Ir(111) deposited on CdO(100) was studied in r2SCAN+rVV10 (remark: this method failed a lab check: work of separation), where its work of separation per unit area equals 1.79 J/m^2. A15 W(100) deposited on CaSb$_2$O$_6$(10-12) was studied in r2SCAN+rVV10 (remark: this method failed a lab check: work of separation), where its work of separation per unit area equals 3.43 J/m^2. Hf(0001) deposited on CaO$_2$H$_2$(0001) was studied in r2SCAN+rVV10 (remark: this method failed a lab check: work of separation), where its work of separation per unit area equals 0.689 J/m^2. Fm-3m CaS(100) on Pnma CaSnO3(010) was studied in r2SCAN+rVV10, where its work of separation per unit area equals 1.99 J/m^2, its shortest film–substrate distance equals 2.32 Å and its interfacial dipole equals -0.512 eV. Within r2SCAN+rVV10, MgAg(100) deposited on CaS(100) (remark: this method failed a lab check: work of separation) is found to have a work of separation per unit area of 0.736 J/m^2. ZrRu(110) deposited on AlN(10-10) was studied in r2SCAN+rVV10 (remark: this method failed a lab check: work of separation), where its work of separation per unit area equals 2.60 J/m^2. Within r2SCAN+rVV10, MgO$_2$H$_2$(0001) deposited on CdTe(111)B, coincidence cell 2 is found to have a work of separation per unit area of 0.573 J/m^2, a shortest film–substrate distance of 2.30 Å and an interfacial dipole of -3.40 eV. BaNbO$_3$(110) deposited on Nb$_3$Al$_2$C(110) was studied in r2SCAN+rVV10, where its work of separation per unit area equals 2.09 J/m^2, its shortest film–substrate distance equals 2.04 Å and its ΔΦ (film relative to the substrate) equals -1.24 eV. Within r2SCAN+rVV10, Re(0001) on Ta2C(0001) (anti-CdI2 structure) is found to have an interface separation energy of 5.76 J/m^2, an adhesion energy W$_{ad}$ (capped at twice the metal's surface energy) of 5.76 J/m^2, a wetting angle θ of 37.3 deg and an equilibrium interfacial distance d$_0$ of 2.37 Å. Within r2SCAN+rVV10, Sr(0001) deposited on MgO(100) (remark: this method failed a lab check: work of separation) is found to have a work of separation per unit area of 0.323 J/m^2. Within r2SCAN+rVV10, Y$_2$Ti$_2$O$_7$(110) deposited on BeTe(110) is found to have a work of separation per unit area of 0.703 J/m^2, a shortest film–substrate distance of 1.56 Å and an interfacial dipole of -1.97 eV. BaZrO$_3$(110) deposited on BaSnO$_3$(110), coincidence cell 2 was studied in r2SCAN+rVV10, where its work of separation per unit area equals 3.41 J/m^2, its shortest film–substrate distance equals 2.05 Å and its interfacial dipole equals -0.254 eV. BaSe(100) deposited on MnF$_2$(110) was studied in r2SCAN+rVV10, where its work of separation per unit area equals 0.601 J/m^2, its shortest film–substrate distance equals 2.83 Å and its interfacial dipole equals -1.18 eV. MgS(100) deposited on BiGaO$_3$(100), coincidence cell 2 was studied in r2SCAN+rVV10, where its work of separation per unit area equals 0.851 J/m^2, its shortest film–substrate distance equals 2.06 Å and its interfacial dipole equals 1.01 eV. TiN(100) deposited on PdGa(100) was studied in r2SCAN+rVV10, where its work of separation per unit area equals 1.42 J/m^2, its shortest film–substrate distance equals 2.13 Å and its ΔΦ (film relative to the substrate) equals -1.63 eV. Fm-3m Cs2PtCl6(110) on I4/mcm SrS2(112) was studied in r2SCAN+rVV10, where its work of separation per unit area equals 0.300 J/m^2, its shortest film–substrate distance equals 2.95 Å and its interfacial dipole equals 0.994 eV. Ru(10-10) deposited on Re(10-10), coincidence cell 4 was studied in r2SCAN+rVV10, where its work of separation per unit area equals 7.14 J/m^2, its shortest film–substrate distance equals 2.68 Å and its ΔΦ (film relative to the substrate) equals 0.00643 eV. Fm-3m TiN(100) on Fm-3m CaO(100) was studied in r2SCAN+rVV10 (remark: this method failed a lab check: work of separation), where its work of separation per unit area equals 0.632 J/m^2. Within r2SCAN+rVV10, R-3c LaCuO3(01-12) on Cmcm YGe3(010) is found to have a work of separation per unit area of 6.33 J/m^2, a shortest film–substrate distance of 2.26 Å and a ΔΦ (film relative to the substrate) of 3.77 eV.